Calculated properties

cubic UAs (uranium arsenide) (Fm3̄m) was studied in MACE-MPA-0 (machine-learned potential), where its incompressibility equals 90 GPa. Experimentally, it has a bulk modulus of 90 GPa.
Within PBEsol, rhombohedral LaYAl₂O₆ (R32) is found to have a volume per atom of 10.5 A^3/atom.